We ran optB88-vdW on W₂SiGe (P2/m, No. 10) (remark: doubtful: it includes the strain energy of another functional's geometry) and found that its formation enthalpy is 0.43 eV/atom.
We ran r2SCAN+D3(BJ)+SOC on HgMg₂SSe₂ (P3m1, No. 156) and found that its formation enthalpy is -1.12 eV/atom.